{"formula": "In3GaP4", "sg": "P-4m2", "case": "Pb_Ga, 1 in 4", "xc": "HSE06", "remark": "doubtful: it includes the strain energy of another functional's geometry", "substitution energy [eV]": 1.96}
{"formula": "MgNi2AuN", "sg": "P4/mmm", "case": "As_N, 25% As", "xc": "r²SCAN+rVV10", "D(E) averaged from about 0.4 eV below to about 0.4 eV above EF [states/eV per atom]": 0.497}
{"formula": "Fe2GeO5", "sg": "Cmcm", "xc": "HSE06", "calculated bandgap [eV]": 2.52}
{"formula": "YNiSi", "sg": "I41md", "case": "V_Y⁰, 30-atom cell, from the pure elements", "xc": "BEEF-vdW", "remark": "doubtful: it includes the strain energy of another functional's geometry", "formation energy E_f [eV]": 4.42}
{"formula": "Fe3Co2", "sg": "P4/mmm", "xc": "PBEsol", "D(E) averaged from about 0.2 eV below to about 0.2 eV above EF [states/eV per atom]": 0.616, "spin polarisation in the vicinity of the Fermi level [%]": -34.61, "maximum site-projected spin moment [μB]": 2.763}
{"formula": "CdZnSSe", "sg": "R3m", "case": "V_S⁰ (site 3 of 4), 48-atom cell, from the pure elements", "xc": "PBEsol", "formation energy E_f [eV]": 2.39}
{"formula": "Ni2AuCu", "sg": "P4mm", "case": "(110)-oriented surface, 7.7 Å film", "xc": "BEEF-vdW", "magnetization M [μB/atom]": 0.26}
{"formula": "6H-BaFeO3", "sg": "P63/mmc", "case": "Co_Fe (site 2 of 2), 1 in 6", "xc": "HSE06", "D(E) averaged from about 0.4 eV below to about 0.4 eV above EF [states/eV per atom]": 0.009, "cell spin magnetic moment [μB]": 19, "maximum site-projected spin moment [μB]": 4.050}